Calculations on an atomically thin sheet of BiSbTe₃ with DFT-PBEsol yield a cell length a of 4.288 Å, a b lattice parameter of 7.435 Å and a thickness excluding van der Waals radii of 7.444 Å.
Calculations on rutile tin dioxide [P4₂/mnm, No. 136] with revPBE+D3(BJ) yield a calculated VBM–CBM gap of 0.49 eV. Experimentally, it has a band gap of 3.5 eV (rutile).
With DFT (r2SCAN), we obtain for CdSb₂(100) [Pna2₁, No. 33] (22.7-Å-thick slab) an ionization potential (IP) of 4.59 eV.
Calculations on Nb substituting for Si in γ-Fe2SiO4 [Fd-3m] (1 in 4) with DFT-PBE (remark: doubtful: it includes the strain energy of another functional's geometry) yield a substitutional energy of 0.19 eV.
With DFT-PBEsol, we obtain for orthorhombic calcium fluoride(001) (13.9-Å-thick slab) a surface energy of 0.54 J m⁻². As measured, CaF2 (fluorite, Fm-3m) has a surface energy of 0.45 J/m² (controlled cleavage).
Calculations on tellurium-site bismuth (Bi(Te)) in MoReS₃Te [P3m1, No. 156] (on 1 of 4 sublattice sites) with PBE+D3(BJ) yield a cell length a of 3.191 Å, a unit-cell parameter c of 12.65 Å, a ⟨d_NN⟩ (dopant site, 3-fold coordination) of 2.932 Å and a volume change per atom of 0.690 %.
Calculations on the (110) surface of RePtS2Te2 [Imm2] (15.3 Å film) with DFT-PBE (remark: doubtful: it includes the strain energy of another functional's geometry) yield a surface energy of 0.42 J m⁻².
With hybrid DFT (HSE06), we obtain for a neutral Si vacancy (site 1 of 5) in SnSi5C6 [P3m1] (36-atom cell) (remark: doubtful: the moment doesn't fit the electron count, so bands are partly filled on this k-mesh) a calculated largest spacing between adjacent energy levels near the Fermi level of 0.346 eV, a calculated occupied-unoccupied gap of 0.000 eV, a total magnetic moment per cell of 1.111 Bohr magnetons and a maximum local spin moment of 0.371 Bohr magnetons.
With DFT-PBE, we obtain for BaAl₂P₂(112̄0) [P6₃/mmc, No. 194] (6.0-Å-thick slab) a calculated VBM–CBM gap of 0.00 eV.
Calculations on Sc₂TaNbO₈ [P1, No. 1] with DFT-PBE yield a ΔE_f of -3.07 eV atom⁻¹.
With DFT-PBE, we obtain for Ni₃Fe(100) [I4/mmm, No. 139] (5.3-Å-thick slab) a mean nearest-neighbour distance of 2.463 Å, a height difference between the highest and lowest nuclei in the film of 3.519 Å and a smallest interatomic separation of 2.458 Å.
Calculations on a neutral vacancy on the aluminum sublattice (V(Al)) in GaAlAsSb [R3m, No. 160] (28-atom supercell, referenced to the pure elements) with MACE-MPA-0 (machine-learned potential) yield a ΔE_f of 1.98 eV.
Calculations on a neutral vacancy on the sulfur sublattice (V(S)) (next to 1 Mg and 3 Zn) in Mg₂Zn₂S₃Se [P3m1, No. 156] (32-atom supercell, referenced to the pure elements) with DFT-PBE (remark: doubtful: it includes the strain energy of another functional's geometry) yield a ΔE_f of 3.78 eV.
Calculations on the (10-10) surface of Ni2Ge [P63/mmc] (10.3 Å film) with DFT-PBEsol yield an E_vac − E_F of 4.86 eV.
Calculations on LiCu2Sn [P63/mmc] with PET-MAD-S 1.6 (machine-learned potential) yield an atomic volume of 15.0 A^3/atom.
Calculations on HfZrCSi [Pmc2₁, No. 26] with optB88-vdW (remark: doubtful: it includes the strain energy of another functional's geometry) yield a ΔE_f of -0.41 eV atom⁻¹.